compound, functional, remark, thermochemical threshold energy at 0 K [eV]
gas-phase dissociative ionization e⁻ + VO(OMe)3 → VO(OMe)2 + OCH3⁺ (rearranged) + 2 e⁻, PBE0-D3(BJ)//ωB97X-D3(BJ), not checked against measurements, 10.81